Simulation summary

| Compound | System | Method | Remark | Most stable defect charge state with the Fermi energy at the amorphous In2O3 valence-band edge [e] |
|---|---|---|---|---|
| O vacancy with added NH near the a-HfO2/a-In2O3 interface | 2.4 Å from interface 1 on the amorphous In2O3 side | DFT (r2SCAN) | one site in one model; shallow levels aren't counted; the passivant doesn't stay bonded at the defect; the defect moves or rebonds away from this site; includes a wider rearrangement of the stack; a more oxidized form may be more stable | 6 |